First-principles data

We ran DFT-LDA on FeCo3 in P4/mmm (with the lattice vectors of FeRu3) and found that its magnetic moment per atom is 1.0 Bohr magnetons per atom.